r2SCAN+rVV10 on rev-vdW-DF2 geometries predicts that an ordered monolayer of the phosphonic acid C7H9O3P (R-PO(OH)2 → RPO3H* + H*, R = benzyl, H* on a surface anion) on bare wurtzite ZnO(10-10) (2.98 molecules per nm², 1 per cell) (remark: not checked against measurements) has a reaction energy per molecule (from the uncoated surface and the gas, negative if favourable) of -3.98 eV.

transition-state theory on HSE06-D3(BJ)//r2SCAN+rVV10 predicts that (ethylcyclopentadienyl)(pyrrolyl)ruthenium adsorbed on Cu2O(100) with 5.6 bridging OH per nm² (a model of copper's native oxide) (1.43 nm² cell) (remark: not checked against measurements) has a Arrhenius activation energy of molecular desorption (250 °C) of 1.18 eV, a log10 of the rate constant of molecular desorption in s⁻¹ (150 °C) of 4.0, a log10 of the rate constant of molecular desorption in s⁻¹ (250 °C) of 6.7, a log10 of the rate constant of molecular desorption in s⁻¹ (350 °C) of 8.5 and a log10 of the rate constant of molecular desorption in s⁻¹ (450 °C) of 9.7.

rev-vdW-DF2 predicts that the H-transfer step from adsorbed AlHI2 to the Mo(110) surface, AlHI2* → AlI2* + H* (remark: this method missed its lab check; a bond is so stretched that an adsorbate may be little more than its pieces; no saddle, as the path falls straight to the products; a reactant or product has no intact minimum; further bonds break past the saddle) has an energy of the proposed path's top above the adsorbed reactant of 0.10 eV.

ωB97M(2) with measured sublimation enthalpies gives deposition of solid Ru from gaseous RuCl4 and SiH4 by RuCl4 + 2 SiH4 → Ru + 2 SiCl2 + 4 H2, with all other species gaseous (remark: the same calculation in ωB97M-V missed its lab check) a reaction enthalpy at 298 K of -2.68 eV.